Simulation summary

Crystal & Symmetry & Case & Method & Remark & Result \\
\hline
InGaZnO4 in the amorphous state & - & O atom (bonded to 1 In, 2 Ga and 1 Zn; 3.76 Å from the defect) at an O vacancy (charge 0; the missing O was bonded to 1 In, 1 Ga and 1 Zn; nearest metals In at 1.8 Å, Zn at 1.9 Å, Ga at 2.3 Å, In at 2.9 Å and In at 3.5 Å) & r2SCAN & not checked against measurements; a learned potential made the glass; with the core hole its sign may differ & O 1s binding energy shift in the initial-state approximation, relative to the O mean in the pristine film -0.08 eV; defect-induced initial-state shift in the O 1s binding energy of the same atom -0.26 eV \\
α-Ga2O3 & R-3c & substitutional sulfur on the oxygen site (S_O), each chemical potential set to the energy per atom of the pure element & rev-vdW-DF2 with HSE06 band edges & not checked against measurements & formation energy (EF = Eg/2) 4.70 eV; preferred defect charge q with the electron chemical potential at mid-gap 0.00 e \\
PH3 adsorbed on the bare (110) facet of W & - & non-dissociative adsorption, θ = 0.88 nm⁻² & r²SCAN+rVV10 & at best metastable, as a reacted form is lower in r2SCAN+rVV10 & sum of the net atomic Bader charges over the adsorbate -0.02 e; work function shift upon adsorption -0.54 eV \\
the gas-phase ion-pair formation e⁻ + OsF4 → OsF3⁺ + F⁻ + e⁻ & - & - & ωB97M-V//ωB97X-D3(BJ) & not checked against measurements; a ground state's spin is unsure & thermochemical onset at 0 K 10.60 eV \\
clean NiSi(010) (Pnma setting, b the shortest axis) & - & HfCl4 adsorbed on a full inhibitor layer of butanethiol (bound by BuSH → C4H9S* + H*; 4.4 per nm²), less one molecule per cell,, 1.13 nm² of surface per supercell & optB88-vdW//r²SCAN+rVV10 & not checked against measurements; includes a rearrangement of the surface; the reference layer relaxed to a lower form; the slab has a lower form & non-dissociative adsorption energy (negative if bound) -1.35 eV \\
Cu & Fm-3m & solute Ag on the (100) surface, unreconstructed, with the step along [011], on the vicinal (9 -1 1) surface with terraces 11.4 Å wide, one Ag per 7.6 Å of step, relative to Ag in place of a top-layer Cu atom in the terrace's middle & PBEsol & not checked against measurements & site energy for substitution of a step-edge Cu atom -0.04 eV; site energy of the solute embedded in the lower terrace in place of a top-layer copper atom at the step foot 0.20 eV; site energy as a step-attached adatom (extra Cu atom referenced to the bulk) 0.10 eV; site energy of the solute adsorbed on the terrace, with a bulk reservoir for the extra copper atom 0.53 eV \\
SiH3SiH2* → SiH3* + SiH2* on TiSi2(021) (C49, Si-term., a < c < b) & - & - & harmonic transition-state theory on optB88-vdW//rev-vdW-DF2 & the same calculation in rev-vdW-DF2 missed its lab check on barriers & decadic logarithm of the forward rate coefficient in s⁻¹ at 200 °C 7.0; decadic logarithm of the forward rate coefficient in s⁻¹ at 300 °C 8.1; decadic logarithm of the forward rate coefficient in s⁻¹ at 400 °C 8.8; log₁₀(k_−1/s⁻¹), reverse step, per site with θ = 1 for each reacting adsorbate, T = 300 °C 4.0 \\
zinc blende InP & F-43m & silicon interstitial (Si_i), ground-state configuration along the migration path & HSE06 & a rival form or path lies close; the same calculation in r2SCAN missed its lab check & principal value of the isotropic elastic dipole tensor, P, for q = +2 and EF = E_VBM (positive = expansive) 9.2 eV \\
splitting of surface-bound IrF into adsorbed iridium and fluorine atoms on Ir(111) & - & - & RPBE//rev-vdW-DF2 & the top lies below the separated reactants or products & energy barrier for the surface reaction from the adsorbed initial state 1.50 eV \\
M-phase (P21/c) HfO2 (001) film with 6 layers of metal ions and vacuum on both sides & - & 26 Å² surface cell, 1 H2O added to each of the top and bottom faces & r²SCAN+rVV10 & not checked against measurements & mean effective coordination number CN_eff for cation plane 1 from the top surface and its counterpart from the bottom surface 6.2; mean effective coordination number CN_eff for cation plane 2 from the top surface and its counterpart from the bottom surface 6.7; mean effective coordination number CN_eff for cation plane 3 from the top surface and its counterpart from the bottom surface 6.7 \\
amorphous In-Ga-Zn oxide (In:Ga:Zn = 1:1:2) & - & Ga atom (bonded to 4 O; 3.53 Å from the defect) at interstitial H (charge -1; as a hydroxyl; nearest metals Zn at 2.6 Å, Zn at 2.6 Å, Ga at 2.6 Å, Ga at 2.6 Å and In at 2.9 Å) & r2SCAN & not checked against measurements; a learned potential made the glass; metals trap two of the electrons, and in HSE06 such forms are almost never as stable as charge +1; includes a lasting rearrangement of the glass; without the cell's charged background, about 0.2 eV higher per unit of positive charge; with the core hole its sign may differ & Ga 1s binding energy shift in the initial-state approximation, relative to the Ga mean in the pristine film -0.45 eV; defect-induced initial-state shift in the Ga 1s binding energy of the same atom -0.15 eV \\
a Ge dangling bond (backed by three Ge) near the interface of Al2O3 on Ge(001) & - & 0.5 Å into the Ge from interface 2, the lower (001) face of Ge against Al2O3 & HISS & one site in one model; one charge is only metastable; the same calculation in HSE06 failed its lab check on Si and SiC & +1/0 CTL with respect to the VBM of Ge -0.20 eV \\
Ga-Zn-O in the amorphous phase (Ga:Zn at. ratio 2:1) & - & Zn atom (bonded to 3 O; to 4 O without the defect; 1.53 Å from the defect) at an O vacancy holding one H (charge -1; as H on metal; the missing O was bonded to 2 Ga and 1 Zn; nearest metals Ga at 1.4 Å, Zn at 1.5 Å, Ga at 2.1 Å, Zn at 3.1 Å and Ga at 3.3 Å) & LAK on r²SCAN geometries & such values missed their lab check; a learned potential made the glass; metals trap two of the electrons, and in HSE06 such forms are almost never as stable as charge +1 & ⁶⁷Zn quadrupolar coupling constant C_Q 16.2 MHz \\
diamond cubic Si & - & iron interstitial (Fe_i), charge state +1, 3 unpaired electrons, free-carrier scattering neglected, defect concentration 1 × 10²⁰ cm⁻³, T = 300 K, RTA & HSE06 (partly with r²SCAN force constants) + T-matrix and Boltzmann transport & the same calculation in r2SCAN missed its lab check on dopants that give free carriers; leaves out scattering by the defect's spin or reorientation; rough, as its electronic state depends on the k-points & phonon frequency at 50% thermal conductivity accumulation 1.5 THz; MFP below which phonons contribute 50% of the lattice thermal conductivity 1900 nm \\
P21/c-phase HfO2 with 6.25% of cation sites Gd, 3.12% of cation sites Si and 1.56% of O sites vacant to compensate charge & - & cell and ions relaxed to zero stress, single Hf29Gd2SiO63 SQS cell & HSE06 & not checked against measurements; 4f levels left out & calculated E_gap (counting any defect levels) 5.67 eV \\
single gas-phase pair of neutral Fe and As atoms & - & ΔE = E_pair − ΣE_atom, lowest electronic state identified & scalar-relativistic ωB97M-V & not checked against measurements & E_int at R = 0.25 Å 8972.7 eV; E_int at R = 0.3 Å 5855.2 eV; E_int at R = 0.35 Å 4012.6 eV; E_int at R = 0.4 Å 2706.2 eV; E_int at R = 0.45 Å 1878.5 eV; E_int at R = 0.5 Å 1347.3 eV \\